{"compound": "MgAs2Cl2", "space_group": "R-3m", "method": "HSE06+D3", "calculated Eg^dir [eV]": 2.76, "mass density [g/cm3]": 3.55, "energy relative to competing phases [meV atom⁻¹]": 46}
{"compound": "Al6Be5O14", "space_group": "P1, triclinic", "method": "HSE06", "calculated Eg^dir [eV]": 7.60}
{"compound": "YCuSnSe3", "space_group": "R3m", "method": "HSE06", "calculated Eg^dir [eV]": 1.15}
{"compound": "Ca4(O2)F6", "space_group": "Cmmm", "method": "HSE06", "calculated Eg^dir [eV]": 5.96}